Simulation summary

[HISS] near-interface regular Si–O bond, a-SiO2 on a-InGaZnO4, 0.4 Å into the amorphous InGaZnO4 from interface 1, total charge 0, reaction: Si-O + H2S → Si-SH + H-O (remark: one path at one site in one model; not checked against measurements): forward barrier = 3.92 eV, reverse barrier = 2.43 eV, reaction energy (final less initial state) = 1.48 eV